First-principles data

gas-phase dissociation Al(hfac)⁻ → Al⁻ + hfac, hfac: hexafluoroacetylacetonato | ωB97M-V//ωB97X-D3(BJ) (remark: not checked against measurements) | ΔE$_{diss}$(0 K) 7.24 eV
reaction GeI$_4$⁺(g, rearranged) → GeI$_3$(g) + I⁺(g) | ωB97M-V//ωB97X-D3(BJ) (remark: not checked against measurements) | ΔE$_{diss}$(0 K) 3.38 eV
gas-phase SiH$_3$ elimination from Te(SiH$_3$)⁺ leaving bare Te⁺ | ωB97M-V//ωB97X-D3(BJ) (remark: not checked against measurements) | ΔE$_{diss}$(0 K) 3.15 eV
gas-phase dissociation MnMe⁺ → Mn⁺ + CH3 | ωB97M-V//ωB97X-D3(BJ) (remark: not checked against measurements) | ΔE$_{diss}$(0 K) 2.16 eV